At the GGA-PBE level, orthorhombic CoPS (Pmn2_1, #31) shows a computed minimum direct band gap of 0.88 eV.